Calculated properties

GGA-PBEsol run on SrCuBiS3 [P21/m], (010) surface, 3.9 Å film finished: conduction band minimum below the vacuum level = 3.08 eV
MACE-MPA-0+D3(BJ) (machine-learned potential) run on Sr2LaTaO6 [C2/m] finished: elastic-constant Debye temperature T_D = 361.1 K
HSE run on TiNi2Cu [P4/mmm] finished: D(E) averaged from about 0.2 eV below to about 0.2 eV above E_F = 0.266 states/eV per atom, average electron speed at the Fermi level = 6.007 10⁵ m/s
rev-vdW-DF2 run on Hf2S3Te [Pm] finished: D(E) averaged from about 0.2 eV below to about 0.2 eV above E_F = 0.095 states/eV per atom
MACE-MPA-0 (machine-learned potential) run on Ba3Pd4Zn4 [I-43m] finished: cell volume per atom = 24.3 A^3/atom
DFT-LDA run on RuPdGa2 [Fm-3m], Au substituting for Ru, 1 in 8 (remark: doubtful: it includes the strain energy of another functional's geometry) finished: substitution energy = 0.88 eV
PET-OMat-S (machine-learned potential) run on PtCu2Al2 [P3m1], neutral Pt vacancy (V_{Pt}), 30-atom cell, from the pure elements finished: defect formation energy = 2.87 eV
HSE run on Sc4Co2Cu [R-3m], (0001)-oriented surface, 21.1 Å film finished: calculated bandgap energy = 0.00 eV
HSE run on Ca3InGa, (001) film, about 8 Å thick ({110} on the underlying tetragonal axes), with Li for the outermost Ca finished: work function = 3.61 eV
r²SCAN run on Y3AlN [Cmcm], neutral Y vacancy (V_{Y}) (15-fold site), 30-atom cell finished: mean outward relaxation of the nearest neighbours around the defect = 0.271 Å, displacement d_max of the most displaced host atom = 0.274 Å
r²SCAN run on IrCo6Pt [Pmmm], neutral Pt vacancy, 32-atom cell finished: D(E) averaged from about 0.4 eV below to about 0.4 eV above E_F = 0.913 states/eV per atom, spin polarization P close to the Fermi level = -57.01 %, net spin magnetization integrated over the cell = 49.3 μB, highest spin magnetic moment among all atomic sites = 2.002 μB
HSE run on Te4O9 [R-3], Zr substituting for Te (6-fold site), 1 in 8 (remark: doubtful: it includes the strain energy of another functional's geometry) finished: substitution energy = -3.94 eV
optB88-vdW run on TiIrAu [C2/m] finished: calculated bandgap energy = 0.00 eV
HISS run on Cu5Si [Cm], neutral Cu vacancy (site 1 of 5), 36-atom cell finished: D(E) averaged from about 0.4 eV below to about 0.4 eV above E_F = 0.214 states/eV per atom
r²SCAN run on NiAgAl3 [P3m1], neutral Ag-on-Ni antisite defect (Ag_{Ni}), 45-atom cell, from the pure elements finished: defect formation energy = 1.88 eV
HSE run on MgAgSe2O6 [C2/m], substitutional I impurity at the Se site (I_{Se}), 1 in 6 (remark: doubtful: the cells may be in different spin or electronic states, so their differences needn't come from the stated change) finished: substitution energy = 1.11 eV